Formula & Case & Method & Remark & Result \\
\hline
SiH2Cl2 on Co/Si-terminated CoSi(100) with 8.5 preadsorbed Cl atoms/nm² & lateral cell area: 1.17 nm² & optB88-vdW//rev-vdW-DF2 & the same calculation in rev-vdW-DF2 missed its lab check on clean surfaces; the surface itself rearranges; it may split as it lands & adsorption energy ΔE_ads (exothermic negative) -0.43 eV \\
CH4 on the Mo/Si-terminated (110) surface of tetragonal MoSi2 & - & RPBE//rev-vdW-DF2 & the same calculation in rev-vdW-DF2 missed its lab check & adsorption energy ΔE_ads (exothermic negative) 0.14 eV \\
RuCp2 adsorbed on fluorinated monoclinic HfO2(-111), with 18.3 F per nm² & coverage 0.76 × 10¹⁴ cm⁻², molecular state & RPBE-D3//r2SCAN+rVV10 & not checked against measurements; the surface is metastable, as it has a lower form & adsorbate binding energy Eb (more negative = stronger binding) -0.46 eV \\
iPrOH adsorbed on TiN(111), with a full layer of O in the places of the next N, and H on one O in three & coverage 1.08 × 10¹⁴ cm⁻², molecular state & vdW-DF2 & not checked against measurements; an idealized termination & adsorbate binding energy Eb (more negative = stronger binding) -0.69 eV \\
cyclo[CH2CH2CH2CH2CH2CH2CHCH] on Al-terminated θ-CuAl2(001) & - & RPBE//rev-vdW-DF2 & the same calculation in rev-vdW-DF2 missed its lab check & adsorption energy ΔE_ads (exothermic negative) -0.19 eV; energy of formation from CH4(g) and H2(g) 7.87 eV \\
CH2CHI adsorbed on Ir(111) & - & optB88-vdW//rev-vdW-DF2 & the same calculation in rev-vdW-DF2 missed its lab check; some starts fell apart, so it may be short-lived & adsorption energy ΔE_ads (exothermic negative) -1.81 eV; reaction energy to form it from the gases CH4, HI and H2 1.00 eV \\
(3-dimethylaminopropyl)dimethylindium adsorbed on hydroxylated wurtzite ZnO(10-10), with 3.0 terminal OH, 3.0 bridging OH and 3.0 H2O per nm² & coverage 0.75 × 10¹⁴ cm⁻², molecular state & ωB97M-V//r2SCAN+rVV10 & not checked against measurements & adsorbate binding energy Eb (more negative = stronger binding) -0.83 eV \\
NO adsorbed on fluorinated α-Al2O3(0001), with 15.3 bridging F per nm² & coverage 0.73 per nm², intact & HSE06-D3//r2SCAN+rVV10 & not checked against measurements & adsorbate binding energy Eb (more negative = stronger binding) -0.12 eV \\